First-principles data

NaGaMo3O8 (space group P63mc) | r2SCAN+U | ρ: 5.75 g/cm^3 | energy relative to competing phases: 139 meV per atom
monoclinic InGaO3 | r2SCAN | ρ: 6.25 g/cm^3 | energy relative to competing phases: 0 meV per atom | atomization energy per atom: 4.69 eV per atom
MgCdTe4 (space group R-3, no. 148) | r2SCAN+rVV10 | ρ: 5.95 g/cm^3 | energy relative to competing phases: 22 meV per atom | atomization energy per atom: 2.68 eV per atom
BiPo3Te2 (space group P-3m1, no. 164) | r2SCAN+D4 | ρ: 8.63 g/cm^3 | energy relative to competing phases: 81 meV per atom | density of states at the Fermi energy: 0.78 per eV per atom